Within M06-SX, monoclinic TiPt2S2Se4 in Cm (lattice parameters set to ZrPt2S2Se4 values) is found to have a calculated smallest direct gap of 1.532 eV.
Within r2SCAN+rVV10, rhombohedral Ca2Au3Ga in R-3m is found to have a density of states within about 0.2 eV of the Fermi level of 0.463 states/eV per atom.
TiP-type HfAs (+3% equibiaxial strain in (0001)) was studied in DFT (PBEsol) (remark: doubtful: two programs disagree under PBEsol), where its extinction coefficient at 589 nm equals 2.454.
K3CeSb2S8 in P21/c was studied in DFT (PBEsol), where its largest spin moment on one atom equals 0.878 μB.
Within DFT (r2SCAN), rhombohedral BaLa2FeO6 in R-3 is found to have a density of 6.286 g/cm³, a mean distance to the nearest neighbour of 2.082 Å, a lattice constant a of 6.174 Å, a lattice constant c of 13.61 Å and a mean distance from the La site to its 6 nearest neighbours of 2.457 Å.
Within DFT (PBEsol), Mn2NiSn3 in Cmmm is found to have a density of states within about 0.2 eV of the Fermi level of 0.691 states/eV per atom, a spin polarisation near the Fermi level of -40.85 %, a shear modulus (Hill average) of 52.91 GPa, a Young's modulus (Hill average) of 137.7 GPa, a largest spin moment on one atom of 2.120 μB and a Poisson's ratio (Hill average) of 0.301.
Within r2SCAN+D3(BJ), trigonal TiSnTaS6 in P3m1 (-0.5% strain applied along the [11-20] axis) is found to have a volume of 20.4 Å³ per atom.
Within TASK, F in Fmmm (remark: doubtful) is found to have a hole mass (harmonic mean over directions) of 5.065 m_e.
rhombohedral NiCo2HfO6 in R3 (+1.6% equibiaxial strain in (0001)) was studied in DFT (r2SCAN), where its volume equals 10.2 Å³ per atom.
Sc2Ge2O5 in P-3m1 was studied in r2SCAN+rVV10, where its reflectance at 589 nm equals 22.32 %, its refractive index at 589 nm equals 2.736, its extinction coefficient at 589 nm equals 0.364, its refractive index at 193 nm equals 1.861 and its extinction coefficient at 193 nm equals 1.675.
Within BEEF-vdW, tetragonal CrFe2Ru in I-4m2 (remark: doubtful) is found to have a net magnetic moment of 0.56 μB per atom.
tetragonal CsK2MnSe4 in I-42m (↑↑ spin arrangement) was studied in DFT (r2SCAN), where its largest spin moment on one atom equals 2.342 μB.
Within HSE06+D3(BJ), triclinic C7H5Br2NO2 in P-1 (remark: doubtful) is found to have a mean electron effective mass of 4.96 electron masses.
Within hybrid DFT (HSE06), Ca2FeMoO6 in P4/mmm (on the lattice of Sr2FeMoO6) (remark: doubtful) is found to have a calculated band gap of 0.00 eV.
cubic Co2AlSi in Fm-3m (AFM, alternating (001) planes) was studied in rVV10, where its volume equals 11.1 Å³ per atom.
Within DFT (r2SCAN), tetragonal Ag2MgSnS4 in I-42m is found to have a formation energy of -0.66 eV per atom.
Within PET-OMat-S (machine-learned potential), rhombohedral InTi2C in R-3m is found to have a formation energy of -0.70 eV per atom.
Within DFT (PBEsol), rhombohedral LaCdSbS in R-3m is found to have a mean electron effective mass of 0.12 electron masses.
Within DFT (r2SCAN), cubic Ti6In2O in Fm-3m is found to have a Poisson's ratio (Hill average) of 0.310, a longitudinal speed of sound in a polycrystal of 5.926 km/s, a transverse speed of sound in a polycrystal of 3.111 km/s and an elastic Debye temperature of 410.1 K.
Mg2Cd3S5 in I-4m2 (on the lattice of Mg2Cd3Se5) was studied in CHGNet 0.3.0 (machine-learned potential), where its shear modulus (Hill average) equals 12.82 GPa, its Young's modulus (Hill average) equals 33.75 GPa, its elastic constant C11 equals 49.45 GPa, its elastic constant C12 equals 17.72 GPa, its elastic constant C13 equals 24.67 GPa and its elastic constant C33 equals 42.43 GPa.
Ti3Sn in Pm-3m (-1.2% biaxial strain in the (110) plane) was studied in DFT (LDA) (remark: doubtful), where its mean Fermi velocity equals 1.964 10⁵ m/s.
Within MACE-MPA-0 (machine-learned potential), hexagonal SrCd6Zn4 in P-6m2 is found to have a shear modulus (Hill average) of 14.10 GPa, a Young's modulus (Hill average) of 38.06 GPa, an elastic constant C11 of 58.72 GPa, an elastic constant C12 of 35.00 GPa, an elastic constant C13 of 32.05 GPa and an elastic constant C33 of 63.79 GPa.
Within DFT (PBEsol), trigonal RbCoGaF6 in P-31m is found to have a density of states within about 0.4 eV of the Fermi level of 0.464 states/eV per atom, a spin polarisation near the Fermi level of -88.99 %, a largest spin moment on one atom of 2.741 μB and an energy relative to the P312 order of 94.33 meV/atom.
Within DFT (PBEsol), monoclinic iron phosphate in C2 (remark: doubtful) is found to have a hole mass (harmonic mean over directions) of 4.005 m_e.
Within SevenNet-l3i5 (machine-learned potential), Li4BaAs2 in R-3m is found to have a lowest optical phonon at the zone centre (negative if imaginary) of 71.42 cm⁻¹.
Within WC, Sc6ZrTiO2 in Cm is found to have a density of states within about 0.2 eV of the Fermi level of 1.199 states/eV per atom.
monoclinic zirconia in P2_1/c (-4.5% strain applied along the [001] axis) was studied in MACE-MPA-0+D3(BJ) (machine-learned potential), where its energy relative to the unstrained cell equals 11.86 meV/atom and its uniaxial stress, positive in tension equals -6.813 GPa.
Within DFT (r2SCAN), CsCuBr2I in I4/mmm (remark: doubtful: the gap is so narrow that the bands may be inverted) is found to have a mean electron effective mass of 0.35 electron masses.
Within PET-OMAD-S (machine-learned potential), Hg4Ag3 in I4/mmm (remark: without LO-TO splitting) is found to have a highest zone-center phonon frequency of 131 cm⁻¹.
tetragonal RuNi2Al3 in P4/mmm was studied in SevenNet-l3i5 (machine-learned potential), where its bulk modulus equals 152 GPa.
cubic HfPdNiAl in F-43m was studied in DFT (PBEsol), where its formation energy equals -0.72 eV per atom.
Within DFT (PBEsol), Be2SbN3 in Cmc21 is found to have a hole mass (harmonic mean over directions) of 0.543 m_e.